{"compound": "Ta2AlC", "space_group": "P6_3/mmc", "system": "interstitial Ti (Ti_i) diffusion", "method": "r2SCAN", "local magnetic moment on Ti in the most stable configuration [μB]": 0, "defect-induced volume change upon relaxation, lowest-energy state [Å^3]": 15.4, "shortest Ti–Al interatomic distance in the most stable configuration [angstrom]": 2.79, "shortest Ti–Ta interatomic distance in the most stable configuration [angstrom]": 2.90}